Computed values

We ran DFT-r2SCAN on Sr₂Pt₄Al₅ (space group Fmmm) and found that its unscreened plasma energy of the conduction electrons is 3.35 eV, its lowest principal unscreened plasma frequency is 2.85 eV, its ħω of the lowest plasmon is 12.17 eV, its plasmonic figure of merit −ε′/ε″ at 633 nm is 0.27, its solar energy absorption of an opaque layer is 40 % and its visible transmittance T_vis at a film thickness of 10 nm is 27 %.
We ran DFT-r2SCAN on ScSn (space group I4₁/amd) and found that its bulk elastic modulus is 78 GPa.
We ran DFT-r2SCAN on FrBi₄F₁₃ (space group I4̄) and found that its hole effective mass in the ab plane is 9.6 m_0 and its effective mass of holes in the c direction is 4.1 m_0.
We ran r2SCAN+rVV10 on Li₃YBr₆ (lithium yttrium bromide) (space group C2/c) and found that its distance to the convex hull is 5 meV/atom, its cohesive energy is 3.70 eV atom⁻¹ and its calculated density is 3.84 g cm⁻³.